We ran PET-OMAD-S (machine-learned potential) on Sn<sub>2</sub>Ge<sub>5</sub>Te<sub>7</sub> (R-3m) (remark: without LO-TO splitting) and found that its top zone-centre optical mode is 159 cm⁻¹.

We ran GGA-PBEsol on Mn2B2Ge (Cmmm) and found that its ρ is 7.420 g/cc, its mean NN distance is 2.002 angstrom, its lattice parameter a is 2.965 angstrom, its b-axis lattice constant is 10.91 angstrom, its lattice constant c is 2.825 angstrom and its mean Ge-site bond distance (CN = 2) is 2.276 angstrom.

When W3Cr2 (P4/mmm) is calculated with PET-OMat-S (machine-learned potential), the Hill shear modulus is 122.4 GPa, the modulus of elasticity (Hill average) is 319.3 GPa, the elastic constant C<sub>11</sub> is 465.7 GPa, the elastic constant C<sub>12</sub> is 169.1 GPa, the elastic constant C<sub>13</sub> is 176.2 GPa and the elastic constant C<sub>33</sub> is 469.4 GPa.

When W3S2Se2Te2 (P3m1) (at 1 GPa) is calculated with evGW@r²SCAN, the calculated energy gap is 1.04 eV.